DFT results

formula & space group & method & result \\
\hline
PbGe3S4 & Pm, #6 & r²SCAN+rVV10 shifted to the HSE06 gap & refractive index at 589 nm in a direction 14° from the a axis 3.80; refractive index n along [010] at λ = 589 nm 4.07; principal refractive index at 589 nm (axis inclined 14° to c) 4.21 \\
YCrF6 (yttrium chromium fluoride) & Fm-3m, #225 & r²SCAN+U & highest spin moment in any atom-centred sphere 2.41 μB \\
Cu5Ga3 intermetallic & Cmcm, #63 & DFT (r2SCAN) & ε′(633 nm) -15; imaginary dielectric function ε_2(633 nm) 25 \\
Ca2CoH5 (calcium cobalt hydride) & I4mm, #107 & hybrid DFT (HSE06) & theoretical minimum direct band gap 1.47 eV; theoretical band gap with SOC 1.24 eV \\
MgCo8 & I4/mmm & DFT (r2SCAN) & hyperbolic bandwidth 0.00 eV; mean imaginary part of the interband dielectric function from 800 to 2500 nm 46 \\
Ti4RuRh3 & P4/mmm & DFT (r2SCAN) & dip position in the reflection spectrum 690 nm; minimum reflectance of the dip 45 % \\
KTbS2 (potassium terbium sulfide) & R-3m, #166 & r²SCAN+rVV10 & modulus of rigidity (G) 32.3 GPa; Young's modulus 79.7 GPa; Poisson's ratio 0.23; density ρ 4.24 g/cm3; bulk modulus 49.3 GPa; universal anisotropy index A^U 0.54 \\
ScZr2Zn2 intermetallic & Cmcm, #63 & DFT (r2SCAN) & Im ε_inter at ħω = 3 eV 15; Im ε_inter at ħω = 5 eV 6.3 \\
KLiZrSe3 & P21/m & r²SCAN+rVV10 & NN Li–Se separation 2.48 Å; NN Zr–Se separation 2.60 Å; NN K–Se separation 3.28 Å \\
K2AgCu2Cl6 (potassium silver copper chloride) & C2/m, #12 & r²SCAN+rVV10 & atomic volume 25.2 Å3/atom \\
HfZr2Cu4Si4 (hafnium zirconium copper silicide) & Immm, #71 & DFT (r2SCAN) & per-atom electron population of the occupied Hf(5d) states 3.3; occupied Hf 5d band centre relative to E_F -2.81 eV; per-atom electron population of the occupied Zr(4d) states 3.3; occupied Zr 4d band centre relative to E_F -2.98 eV; per-atom electron population of the occupied Cu(3d) states 9.7; occupied Cu 3d band centre relative to E_F -4.27 eV \\
Ti2NbPt3 intermetallic & Imma, #74 & DFT (r2SCAN) & total magnetic moment per atom 0.17 μB per atom \\